Computed values

Crystal, Symmetry, Case, Functional, Result
Al2Lu, #227, "aluminum atoms randomly occupying lutetium lattice sites, Lu-site fraction 18%, overall site fraction 5.9/100", DFT-PBEsol, minimum interatomic distance r_min for Lu-Lu pairs 3.27 angstrom; minimum interatomic distance r_min for Lu-Al pairs 3.05 angstrom; minimum interatomic distance r_min for Al-Al pairs 2.65 angstrom
lutetium monosilicide, #63, "randomly located lutetium vacancy defects (V_Lu), Lu-site fraction 12%, overall site fraction 6.2/100", DFT-PBEsol, minimum interatomic distance r_min for Lu-Lu pairs 3.37 angstrom; minimum interatomic distance r_min for Lu-Si pairs 2.80 angstrom; minimum interatomic distance r_min for Si-Si pairs 2.36 angstrom